Simulation summary

Task: estimate the DD-r2SCAN result for a complex of the Si vacancy and a P-for-Si substitution in 4H-SiC (hexagonal and quasi-cubic Si sites, net spin 3 μB at charge 0 and 2 μB at charge -1, metastable configuration at charge -1) (remark: the spin is unsure; such barriers missed their lab check, and real ones can be far lower).
Answer: Marcus activation energy for electron capture by the defect in charge state 0 1.11 eV, classical hole capture barrier at charge -1 from the configuration coordinate diagram 2.37 eV and Marcus barrier for hole capture in charge state -1 2.29 eV

Q: What does LAK on r2SCAN geometries give for an O atom (bonded to 2 Ga and 1 Zn; to 1 In, 2 Ga and 1 Zn without the defect; 2.84 Å from the defect) at interstitial H (charge +1; as a hydroxyl; nearest metals Ga at 2.5 Å, Zn at 2.5 Å, Zn at 2.6 Å, In at 2.8 Å and Ga at 3.0 Å) in amorphous In-Ga-Zn oxide (In:Ga:Zn = 1:2:1) (remark: such values missed their lab check; a learned potential made the glass)?
A: The electric quadrupole coupling constant C_Q of the O-17 nucleus is 3.77 MHz.

Task: estimate the ωB97M-V/SMD//B3LYP-D4 result for cleavage of the Si-C bond in SiF3-C2H5 by aqueous F⁻, a cluster model for as-deposited and plasma-treated low-k dielectrics (associative attack at 1 molar etchant, with 3 more water molecules included explicitly) (remark: this method missed its lab check).
Answer: Gibbs free energy of the reactant complex relative to the separated reactants at 25 °C 35.5 kJ/mol, Gibbs energy of the first transition state relative to the separated reactants (Si-F forms and Si-O forms, 25 °C) 87.0 kJ/mol, ΔG of the adduct intermediate with respect to the separate reactants at 25 °C 20.8 kJ/mol, Gibbs free energy of TS2 (Si–C bond cleavage with H transfer) relative to the separated reactants at 25 °C 122.7 kJ/mol and free energy of the product complex with respect to the isolated reactants at 25 °C -109.8 kJ/mol

Task: estimate the PBEsol on HSE06 geometries result for a complex of an Y-for-Hf substitution and a Ti-for-Hf substitution in ordered Hf0.5Zr0.5O2 (space group Pc) (polar orthorhombic phase, Hf and Zr in alternate (001) planes, charge 0, spin 1/2, about C1 symmetry, nucleus: Zr with 7 O at 2.03 to 2.25 Å, 3.18 Å from the atom with the most spin) (remark: not checked against measurements; a lower, rearranged state exists).
Answer: ⁹¹Zr nuclear quadrupole coupling constant (NQCC) -31.1 MHz

Task: estimate the r2SCAN-D4/SMD//B3LYP-D4 result for neutral aqueous hydrolysis of WO2(OH)–OWO2OH (a cluster mimicking WO3) at the W–O bond (hydrolyzed in pure water, 2 more waters included explicitly) (remark: this method missed its lab check; rough, as its top isn't a saddle; the metal has fewer neighbors than in many solids, so may react far more easily than its film; the metal may hold too few waters; ωB97M-V's barriers on metals are below measured ones; forms with a further bridge, which can be much lower, were left out).
Answer: ΔG‡ at 25 °C (maximum rise in G from the reactants or any prior minimum) 21.0 kJ/mol and log10 k (Eyring, per bond, k in s⁻¹, 25 °C, pure water) 9.1

Q: What does HSE06 give for wurtzite-structure ZnO with 33.3% of its cation sites occupied by Mn (fully relaxed Zn32Mn16O48 supercell, one special quasi-random structure) (remark: the same calculation in r2SCAN+rVV10 missed its lab check; an electronic state is unsure)?
A: The ordinary component of the high-frequency dielectric tensor, E ⊥ c is 3.85 and the ε∞,∥ is 3.91.

Task: estimate the ωB97M-V/SMD//B3LYP-D4 result for the aqueous oxidation of the Si-Sb bond of SiF3-SbH2 (a cluster model of antimony-doped silicon) by peracetic acid (3 additional explicit water molecules, 1 M etchant, stepwise oxidation) (remark: this method missed its lab check).
Answer: ΔG‡ at 25 °C (maximum rise in G from the reactants or any prior minimum) 50.0 kJ/mol, log10 of the per-bond transition state theory rate in s⁻¹ at 25 °C in 1 M etchant 4.0 and dilute-limit log k at 25 °C (k = second-order Eyring rate constant per bond in M⁻¹ s⁻¹) 4.0

Task: estimate the r²SCAN result for an O atom (bonded to 1 In, 1 Ga and 1 Zn; 2.88 Å from the defect) at two interstitial H from a split H2 (charge 0; as one H on metal and a hydroxyl; the metals nearest to either H are Zn at 1.6 Å, Zn at 2.5 Å, In at 2.6 Å, In at 2.6 Å and In at 2.8 Å) in amorphous In-Ga-Zn oxide (In:Ga:Zn = 1:1:2) (remark: such values missed their lab check; a learned potential made the glass).
Answer: electric quadrupole coupling constant C_Q of the O-17 nucleus 5.77 MHz and quadrupolar asymmetry parameter ηQ 0.38

Q: What does r²SCAN give for a Ru-for-Mg substitution in cubic ordered Mg0.125Zn0.875Se (space group F-43m) (atomically ordered alloy) (remark: the spin is unsure)?
A: The number of unpaired spins in charge state +2 is 0.0, the number of unpaired spins in charge state +1 is 1, the number of unpaired spins in charge state -1 is 3, the Ru local moment for q = +1 (PAW sphere) is 0.69 μB and the Ru local moment for q = -1 (PAW sphere) is 2.22 μB.

Q: What does r²SCAN give for cubic In2O3 (space group Ia-3) (C-type structure, [1-11] shear on the (011) plane, all other stress components zero)?
A: The strain perpendicular to the slip plane at a shear strain of 1.4% is 0.0 %, the strain perpendicular to the slip plane at a shear strain of 3.5% is 0.0 %, the strain perpendicular to the slip plane at a shear strain of 7% is -0.1 %, the strain perpendicular to the slip plane at a shear strain of 10.5% is -0.2 %, the strain perpendicular to the slip plane at a shear strain of 14% is -0.3 % and the strain perpendicular to the slip plane at a shear strain of 17.5% is -0.5 %.

Q: What does RPBE//rev-vdW-DF2 give for CoH(PF3)4* → CoH(PF3)3* + PF3* over CoSi(100) terminated by Co and Si, Cl precoverage 6.4 nm⁻² (lateral cell area: 1.56 nm²) (remark: the clean surface's value is doubtful)?
A: The ΔEa,app (covered − clean), with gas-phase reference states is 0.58 eV.

Q: What does r²SCAN give for vacancy-assisted Pd migration in orthorhombic ZrSi2 (space group Cmcm) (replacing Zr, paired with a vacancy on the Zr sublattice, axis lengths c < a < b) (remark: this method missed its lab check)?
A: The diffusion activation energy at constant vacancy concentration is 3.53 eV.